B6NbTi2 (space group P6/mmm, hexagonal) was studied in r²SCAN, where its volume equals 8.8 Å³/atom.

a Ga6LiSi(10-11) slab (space group R-3m, rhombohedral) was studied in r2SCAN+rVV10, where its surface energy equals 1.12 J/m2.

Within r²SCAN, AuCuO3 (space group Cc, monoclinic) is found to have a bulk modulus of 107 GPa.

Within r²SCAN, filled skutterudite BaFe4P12 is found to have a root-mean-square Fermi velocity of 1.94 10⁵ m/s.

a Cu4SrZn2(110) slab (space group P21/c, monoclinic) was studied in r²SCAN, where its work function equals 2.99 eV.

Within r²SCAN, BCu3Se4 (space group I-42m, tetragonal) is found to have a volume of 18.5 Å³/atom.

Within r²SCAN, ZnZr2 (space group I4/mmm, tetragonal) is found to have a volume of 20.4 Å³/atom.

a Co4MnY(10-10) slab (space group P63mc, hexagonal) was studied in r²SCAN, where its work function equals 3.22 eV.